DFT results

[RPBE on rescaled r²SCAN geometries] PtSi [Pnma]: bulk N(EF) = 0.243 states/(eV atom)
[PBEsol + non-self-consistent spin-orbit coupling on rescaled r²SCAN geometries] tetragonal tantalum phosphide [I4_1md]: bulk N(EF) = 0.0340 states/(eV atom)
[PBEsol + non-self-consistent spin-orbit coupling on rescaled r²SCAN geometries] hexagonal tantalum nitride [P-6m2]: bulk N(EF) = 0.0251 states/(eV atom)
[PBEsol on rescaled r²SCAN geometries] Al3Sc [Pm-3m]: bulk N(EF) = 0.310 states/(eV atom)